orthorhombic Ca₃Ti₂O₇ (100) covered by orthorhombic LiB₃O₅ (210); r²SCAN+rVV10; work of separation 1.19 J/m^2; shortest interfacial contact distance 1.38 Å; interfacial dipole 1.84 eV
Pm-3m NdZn(100) on C2/m Sb2AsS2(20-1); r²SCAN+rVV10 with HSE06 band edges (remark: this method failed a lab check: a barrier's change between two metals on one substrate; 4f levels left out); n-type barrier height 0.0877 eV; p-type barrier height 0.519 eV
cubic RbI (110)/cubic K₃AuO (110) junction, lattice match 2; r²SCAN+rVV10 with HSE06 band edges; valence band lineup (RbI measured from K₃AuO) -3.09 eV; conduction band lineup (RbI measured from K₃AuO) 0.108 eV
rhombohedral PrAlO₃ (10-11) covered by hexagonal Os (0001), lattice match 2; r²SCAN+rVV10; shortest interfacial contact distance 2.13 Å; interfacial dipole 1.81 eV
P-43m Cu3NbS4(110) on F-43m CdSe(110); r²SCAN+rVV10; work of separation 0.615 J/m^2; shortest interfacial contact distance 2.30 Å; interfacial dipole 0.153 eV
GaGeSr [P6₃/mmc, #194]; r²SCAN; magnetization M 0.00 μB/atom
tetragonal Ga₂AsP (100) [zincblende (110)] covered by tetragonal ZnGeP₂ (110); r²SCAN+rVV10; work of separation 1.99 J/m^2; shortest interfacial contact distance 2.34 Å; interfacial dipole 0.152 eV
cubic ZnGa₂O₄ (110) covered by tetragonal InGaP₂ (100) [zincblende (110)], lattice match 2; r²SCAN+rVV10; work of separation 1.28 J/m^2; shortest interfacial contact distance 1.96 Å; interfacial dipole -0.204 eV
tetragonal HfO₂ (001)/tetragonal SnO₂ (100) junction; r²SCAN+rVV10 with HSE06 band edges; valence band lineup (HfO₂ measured from SnO₂) -0.191 eV; conduction band lineup (HfO₂ measured from SnO₂) 3.26 eV
monoclinic Cu₂SiS₃ (010) with a cubic Pd (111) overlayer; r²SCAN+rVV10 with HSE06 band edges (remark: this method failed a lab check: a barrier's change between two metals on one substrate); n-type barrier height 1.38 eV; p-type barrier height 1.13 eV
junction between GaAs and AlGaAs (62.5% Al) grown on GaAs(001); HSE06 + spin-orbit coupling; conduction band lineup (Al₀.₆₂₅Ga₀.₃₇₅As measured from GaAs) 0.290 eV; valence band lineup (GaAs measured from Al₀.₆₂₅Ga₀.₃₇₅As) 0.361 eV; calculated bandgap of GaAs 1.30 eV; calculated bandgap of Al₀.₆₂₅Ga₀.₃₇₅As 1.95 eV
CuZn (110) coating on Ta-terminated Ta₂N (10−11); r²SCAN+rVV10; work of separation 3.80 J/m^2; effective work of adhesion min(W_sep, 2γ_metal) 3.23 J/m^2; angle of contact 0 °; film–substrate separation 1.69 Å
hexagonal MoP (10-11) covered by tetragonal In (101); r²SCAN+rVV10; work of separation 2.35 J/m^2; shortest interfacial contact distance 2.79 Å; work function difference (In minus MoP) -0.426 eV
Fddd Sc2Se3(001) on R-3c LaAlO3(10-14); r²SCAN+rVV10 with HSE06 band edges; valence band lineup (Sc₂Se₃ measured from LaAlO₃) 2.18 eV; conduction band lineup (Sc₂Se₃ measured from LaAlO₃) -1.81 eV
cubic SrTiO₃ (100) covered by cubic PrMg (100); r²SCAN+rVV10; shortest interfacial contact distance 2.57 Å; interfacial dipole -1.42 eV
rock-salt OY; r²SCAN; crystal density 6.32 g/cm³; decomposition energy (negative if stable) 233 meV atom⁻¹; atomisation energy per atom 6.47 eV per atom; D(EF) 0.39 per eV per atom